Ga2Ni3Sc in P63/mmc by r2SCAN → shear modulus of elasticity 71 GPa, Young's modulus E 183 GPa
CeIrO6Sr2 in P21/c by r2SCAN → shear modulus of elasticity 54 GPa, Young's modulus E 144 GPa
Ir4Sn5 in P-4c2 by r2SCAN+rVV10 → V/N 19.8 Å3/atom
CoAl2O4 in Fd-3m, neutral O vacancy, O-rich by r2SCAN+U → E_f 6.69 eV